First-principles data

Formula & Space group & Theory & net magnetic moment μ [μ_B/atom] \\
\hline
gallium borate & C2/c & DFT (r2SCAN) & 0.00 \\
Li3 N8 O8 Zr12 & P2/m & DFT (r2SCAN) & 0.00 \\
lithium metaplumbate & C2/c & DFT (r2SCAN) & 0.00 \\
Al1 N4 Ti4 & I4/m & DFT (r2SCAN) & 0.00 \\
AuCrS2 & R-3m & r2SCAN+rVV10 & 0.00 \\
C5 Hf2 Ta4 & C2/c & DFT (r2SCAN) & 0.00 \\
Li4CuGa2SbS8 & Pmn21 & r2SCAN+rVV10 & 0.00 \\
O2 S1 Sb1 Sc1 & Pnma & HSE06+D3 & 0.00 \\
B1 Pd3 & C2/m & DFT (r2SCAN) & 0.00 \\
Co1 Ni3 Si8 & I4/mmm & DFT (r2SCAN) & 0.00 \\
Co2 Sb1 Se1 Te2 & P2₁/c & DFT (r2SCAN) & 0.17 \\
MoOsB4 & Pmm2 & DFT (r2SCAN) & 0.00 \\